We ran r²SCAN on an O atom (bonded to 1 Ga and 2 Zn; to 2 Ga and 2 Zn without the defect; 3.08 Å from the defect) at an O vacancy holding one H (charge -1; as H on metal; the missing O was bonded to 1 Ga and 3 Zn; nearest metals Zn at 1.8 Å, Zn at 1.9 Å, Zn at 2.0 Å, Ga at 3.0 Å and In at 3.3 Å) in amorphous form of InGaZnO<sub>4</sub> (remark: not checked against measurements; a learned potential made the glass; it may ionize in a larger cell; metals trap two of the electrons, and in HSE06 such forms are almost never as stable as charge +1; without the cell's charged background, about 0.2 eV higher per unit of positive charge; with the core hole its sign may differ) and found that its initial-state O 1s binding-energy shift (relative to its element's mean in the defect-free film) is -0.52 eV and its initial-state O 1s binding-energy shift (relative to the same atom without the defect) is -0.69 eV.